PBE0-D3(BJ)//ωB97X-D3(BJ) predicts that the gas-phase dissociative ionization e⁻ + Zr(MeCp)Me(OMe) → Zr(MeCp)Me⁺ + OCH3 + 2 e⁻ (remark: not checked against measurements) has a thermochemical threshold at 0 K of 10.52 eV.

optB88-vdW//rev-vdW-DF2 gives SiH3OCH3 adsorbed on the Si-terminated NbSi2(10-12) surface (remark: the same calculation in rev-vdW-DF2 missed its lab check on binding energies; some starts fell apart, so it may be short-lived) a harmonic ΔG_ads at 200 °C, 10 Pa of 0.36 eV, a harmonic ΔG_ads at 300 °C, 10 Pa of 0.65 eV and a harmonic ΔG_ads at 400 °C, 10 Pa of 0.93 eV.

LAK on r2SCAN geometries predicts that an O atom (bonded to 1 In, 2 Ga and 1 Zn; 3.88 Å from the defect) at interstitial H (charge -1; as a hydroxyl; nearest metals Zn at 2.4 Å, Ga at 2.4 Å, Ga at 2.8 Å, Ga at 3.4 Å and Ga at 3.6 Å) in InGaZnO4 quenched into the amorphous state at 270 K ps⁻¹ (remark: such values missed their lab check; a learned potential made the glass; metals trap two of the electrons, and in HSE06 such forms are almost never as stable as charge +1; includes a lasting rearrangement of the glass) has a nuclear quadrupole coupling constant C_Q of ¹⁷O of -2.66 MHz.

harmonic transition-state theory on r2SCAN+rVV10//rev-vdW-DF2 predicts that the reaction SiH4* + Cl* → SiH3* + HCl* on Ni/Si-terminated NiSi(010) (axes b < a < c) (remark: the same calculation in rev-vdW-DF2 missed its lab check on barriers) has a log10 of the forward reaction rate per site in s⁻¹ at unit coverages and 200 °C of -0.9, a log10 of the forward reaction rate per site in s⁻¹ at unit coverages and 300 °C of 1.6 and a log10 of the forward reaction rate per site in s⁻¹ at unit coverages and 400 °C of 3.4.

detailed balance with unit sticking on optB88-vdW//rev-vdW-DF2 predicts that NiCp2 adsorbed on Ni-terminated δ-Ni2Si(100) (axes b < a < c) (remark: the same calculation in rev-vdW-DF2 missed its lab check on binding energies) has a log10(k_d/s⁻¹) for desorption at 200 °C of 0.7, a log10(k_d/s⁻¹) for desorption at 300 °C of 3.7 and a log10(k_d/s⁻¹) for desorption at 400 °C of 5.7.

r2SCAN+rVV10 on rev-vdW-DF2 geometries gives an ordered monolayer of the carboxylic acid C13H26O2 (R-COOH → RCOO* + ½ H2, R = dodecyl) on clean Ru(0001) single-crystal surface (4.54 molecules per nm², 2 per cell) (remark: this kind of calculation missed its lab check; such changes were mostly too negative) a ΔWF upon coating of -1.50 eV.

r2SCAN on r2SCAN+rVV10 geometries predicts that a free-standing (001) slab of polar orthorhombic (Pca21) ZrO2 with 4 cation layers (polar axis c, 1×2 cell, with 1 × (O²⁻ added on the positive face and O²⁻ taken off on the negative face) per 53 Å² cell) (remark: not checked against measurements) has an E_rel of the parent crystal (reference: bulk monoclinic P21/c) of 50.0 meV per cation.

RPBE gives δ-Ga3Ni5 (with the a axis shorter than b) (remark: not checked against measurements) an electron-phonon interaction constant lambda of 0.183, a transport e-ph coupling strength in the a direction, λ_tr,a of 0.220, a λ_tr along the b axis of 0.211, a λ_tr along the c axis of 0.194 and a logarithmic mean phonon energy, ω_log of 16.3 meV.

r2SCAN+rVV10 gives a full inhibitor layer of 1,3-dimethylimidazol-2-ylidene (bound by IMe + H* → C5H9N2*) on a-SiO2 slab with 4.1 surface OH per nm² (1.45 nm² cell, 0.7 molecules per nm²) (remark: one more molecule would fit; one patch of a glass that a learned potential made; the slab has a lower form) a mean Q_Bader of a molecule's largest adsorbed fragment of 0.94 e and a dipole moment change per cell with respect to the uninhibited surface (positive end outward = positive) of 0.41 e Å.

rev-vdW-DF2 predicts that adsorbed AlH2(CH3) on Al/Ir-terminated IrAl(110) (remark: this method missed its lab check; a bond is so stretched that an adsorbate may be little more than its pieces) has an E_ads (negative if bound) of -3.82 eV and a formation energy (reference species: Al(s), CH4(g), H2(g)) of -2.24 eV.

ωB97X-D3(BJ) predicts that the transition state of the gas-phase protolysis RhCl(CO)2 + HCOOH → Rh(HCOO)(CO)2 + HCl (singlet path) has a length of the Rh-Cl bond being cleaved of 2.45 Å, a Mayer bond order (MBO) of the Rh–Cl bond being broken of 0.45, a length of the H-O bond being cleaved of 1.51 Å, a Mayer bond order (MBO) of the H–O bond being broken of 0.14, a distance between the Rh and O atoms of the bond being made of 2.04 Å and a forming-bond Rh-O Mayer BO of 0.36.

DD-PBE0 on HSE06 geometries gives a substitutional Co dopant in diamond cubic elemental silicon (Fd-3m) (charge 0, spin 1/2, about C3v symmetry) (remark: not fully relaxed; may be spin-contaminated) a total spin-up minus spin-down population of the Co atoms of 0.99 electrons and a total spin-up minus spin-down population of the Si atoms of 0.01 electrons.

scalar-relativistic r2SCAN gives a free pair of neutral carbon and gold atoms (lowest electronic state found, the interaction energy over the bare nuclei's repulsion) (remark: not checked against measurements) a screening function at r = 1.1 Å of 0.00413, a screening function at r = 1.2 Å of 0.00239, a screening function at r = 1.3 Å of 0.00118, a screening function at r = 1.4 Å of 0.000353, a screening function at r = 1.5 Å of -0.000203 and a screening function at r = 1.6 Å of -0.000560.

optB88-vdW//rev-vdW-DF2 predicts that Ti(CH3NCH2)(N(CH3)2) adsorbed on Al-terminated γ-TiAl(110) (remark: the same calculation in rev-vdW-DF2 missed its lab check) has a formation energy (reference phases: Ti(s), CH4(g), NH3(g), H2(g)) of 1.21 eV.

r2SCAN-D4//ωB97X-D3(BJ) gives the reaction NbF5(AsH3)(g) + e⁻ → NbF5⁺(g) + AsH3(g) + 2e⁻ (remark: not checked against measurements) a thermochemical threshold at 0 K of 13.55 eV.

r2SCAN meta-GGA predicts that interstitial hydrogen in amorphous indium gallium zinc oxide (In:Ga:Zn = 1:4:1) (mean over sites, Fermi level at the conduction band minimum, against ½H2) (remark: a learned potential made the glass; not checked against measurements) has a formation energy at charge +1 of -0.49 eV and a formation energy E_f of the -1 charge state (-1 state restricted to the hydride) of 1.02 eV.

PBEsol on r2SCAN geometries gives In substituting for Ta at the (112) coherent twin boundary in elemental tantalum (Ta) (Im-3m) (after sliding sideways from the ideal structure) (remark: not checked against measurements) an E_seg at the site nearest the fault plane, negative for binding of -0.060 eV.

one-shot HSE06 on r2SCAN+rVV10 orbitals and geometries predicts that a t-HfO2 (112) slab in vacuum (P42/nmc, 16 cation layers) (indexed on a 3.6 × 3.6 × 5.2 Å cell, bare, held to its symmetry) (remark: not checked against measurements; keeps its phase only while its symmetry is held) has a surface energy per unit area (mean of both faces) of 1.70 J/m2 and a ΔE_tot w.r.t. the bulk P21/c phase of 395.9 meV per cation.

HSE06 on r2SCAN+rVV10 geometries gives wurtzite AlN with La on 25% of the cation sites, with the dopants filling whole columns along c (stress-free, Al36La12N48 cell, lowest unconstrained path found for polarization reversal in 48 formula units) a calculated VBM–CBM gap (at the transition state) of 3.01 eV.

TASK predicts that an O vacancy near the interface of monoclinic HfO2(001) on amorphous SiO2 (1.5 Å into the monoclinic HfO2 from interface 1, at a site bonded to 3 Hf) (remark: one site in one model; the same calculation in HSE06 missed its lab check) has a spacing of the (q/q−1) and (q+1/q) charge transition levels, U_eff = ε(q/q−1) − ε(q+1/q), at q = +1 of 0.68 eV, a spacing of the (q/q−1) and (q+1/q) charge transition levels, U_eff = ε(q/q−1) − ε(q+1/q), at q = 0 of 1.26 eV and a spacing of the (q/q−1) and (q+1/q) charge transition levels, U_eff = ε(q/q−1) − ε(q+1/q), at q = -1 of 0.71 eV.

B2GP-PLYP-D3(BJ)//ωB97X-D3(BJ) predicts that gaseous TiCl3Br (name: bromotrichlorotitanium) has a first vertical ionization energy of 11.07 eV.

r2SCAN+rVV10 predicts that bis(ethylcyclopentadienyl)ruthenium adsorbed on a full inhibitor layer of HCOOH (bound by HCOOH → CHO2* + ½ H2; 5.6 per nm²) on clean TiN(100) surface (1.78 nm² cell) (remark: not checked against measurements) has a molecular ΔE_ads (negative for binding) of -0.85 eV.

r2SCAN meta-GGA predicts that Cl_i in a-In-Ga-O (In:Ga = 3:1) (charge -1, as a chloride ion, with Cl bonded to In at 2.63 Å, In at 2.72 Å, In at 2.84 Å) (remark: a learned potential made the glass) has a maximum harmonic wavenumber ν̃_max of the defect atoms, host held fixed of 263 cm⁻¹ and a Bader charge of that Cl of -0.68 e.

rev-vdW-DF2 gives the elementary step HCO* + * → CH* + O* on θ-CuAl2(001) with Al termination (remark: not checked against measurements) a reaction energy with each species adsorbed separately of -1.94 eV.

RPBE predicts that Rh/Rh(110), single adatom (remark: the same calculation in r2SCAN+rVV10 missed its lab check on barriers; functionals disagree on its spin) has a hopping barrier along the easiest diffusion direction of 0.490 eV, an activation energy for surface diffusion by hopping, second-lowest-barrier direction of 1.307 eV and an E_exch, barrier for swapping with a top-layer atom of 0.774 eV.

r2SCAN meta-GGA predicts that body-centred cubic molybdenum (100) surface carrying one tantalum adatom per surface cell (159 Å² surface cell) (remark: not checked against measurements; the bare face reconstructs in this cell) has a k∥-conserving fraction of electron reflection of 0.65 and a fraction of electron reflection that is interband of 0.41.

RPBE on rescaled r2SCAN geometries gives (111) cleavage of nickel monoaluminide (NiAl) (Pm-3m) (cut between atomic planes 0.83 Å apart, with Ni outermost on one side and Al on the other) (remark: not checked against measurements) a relaxed cleavage energy (sum over both faces, 1×1 cell) of 3.68 J/m2, an ideal work of separation W_sep to create two unrelaxed surfaces of 3.94 J/m2 and a σ_max of the rigid traction–separation curve (estimated at the r²SCAN peak position) of 23.7 GPa.

r2SCAN+rVV10 gives pseudomorphic Cu/Au(110) (3 monolayers) (remark: two layers have merged into one denser, buckled layer) a Φ of 4.67 eV, a nearest-neighbor distance from the first layer to substrate Au of 2.56 Å, an average Bader charge of the first-layer atoms of 0.22 e, a magnitude of the Hirshfeld spin moment per top-layer atom of 0.00 μB and an E_d − E_F of the surface layer of -2.24 eV.

r2SCAN meta-GGA gives a Ga atom (with a share of the trapped electrons; neighbours O at 2.01, 2.03 and 2.05 Å; nearest metal Zn at 2.62 Å; 1.45 Å from the defect) at an O vacancy (charge 0; the missing O was bonded to 1 In, 1 Ga and 1 Zn; nearest metals Ga at 1.4 Å, Zn at 1.5 Å, In at 2.8 Å, Ga at 3.3 Å and Zn at 3.5 Å) in amorphous indium gallium zinc oxide with an atomic ratio of In:Ga:Zn = 1:1:4 (remark: not checked against measurements; a learned potential made the glass; with the core hole its sign may differ) an initial-state Ga 1s core-level shift (CLS) from the mean Ga binding energy in the defect-free film of 0.32 eV and a defect-induced initial-state shift in the Ga 1s binding energy of the same atom of 0.15 eV.

rev-vdW-DF2//r2SCAN+rVV10 gives the etch step (*N)2(*NH)Si(NH2) + H2O(g) → (*N)2(*NH)Si(OH) + NH3(g) (H2O replacing NH2) on amorphous Si3N4 slab bearing 4.3 NH2 and 4.3 NH per square nanometer of surface (at the Si that starts bonded to N at 1.71, N at 1.71, N at 1.81 and N at 1.85 Å, whose 1.71 Å bond breaks, 1.16 nm² cell) (remark: not checked against measurements; its edge-sharing tetrahedra may be unusually reactive; one patch of a glass that a learned potential made; one site of one small amorphous model; other bonds change too; the surface is metastable, as it has a lower form) an overall reaction energy (isolated reactants to isolated products) of -0.26 eV and an energy of the adsorbed products relative to the separated reactants of -0.81 eV.

r2SCAN+rVV10 on rev-vdW-DF2 geometries gives an ordered monolayer of the thiol C18H38S (R-SH → RS* + H*, R = octadecyl, H* on a surface anion) on WO3(001) (monoclinic, clean surface) (1.84 molecules per nm², 1 per cell) (remark: not checked against measurements; protons moved, so the layer isn't quite the equation's product) a SAM formation energy per molecule vs the unfunctionalized surface and gas-phase precursor (negative if exothermic) of -2.39 eV.

DD-r2SCAN gives a defect pair of interstitial F and Al at the Ga position in α-gallium mononitride (in its lowest form at each charge) (remark: not checked against measurements) a relaxation volume at charge -1, Fermi level at the top of the valence band of 6.1 Å3, a relaxation volume at charge -1, Fermi level at the bottom of the conduction band of 0.1 Å3, a dE_f/dε_∥ ((001) biaxial strain, tension positive, charge state -1, E_F = E_VBM) of -84 meV/%, a dE_f/dε for uniaxial stress ∥ [100] (ε > 0 in tension, q = -1, E_F = E_VBM, min. over orientations) of -39 meV/% and a max ∂E_form/∂ε for [100] uniaxial stress, tension positive, maximum taken over orientations, charge state q = -1, ε_F = VBM of -23 meV/%.